DFT results

## W6PtAl (Pm-3)
r2SCAN+SOC results
formation enthalpy: -0.04 eV per atom

## Hf2TaV3C4 (C2)
PET-MAD-S 1.6 (machine-learned potential) results
formation enthalpy: -0.76 eV per atom

## rhombohedral Nb2RuAl3 (R-3m)
DFT (PBEsol) results
electronic density of states near the Fermi level (within about 0.2 eV): 0.813 states/eV per atom
VRH shear modulus G: 91.69 GPa
modulus of elasticity (Hill average): 234.6 GPa
stiffness matrix element C11: 282.2 GPa
stiffness matrix element C12: 96.47 GPa
stiffness matrix element C13: 137.8 GPa

## monoclinic ordered Y2Si1.5Ge0.5O7 (Pm)
SOGGA11 results
electron band mass: 0.98 m₀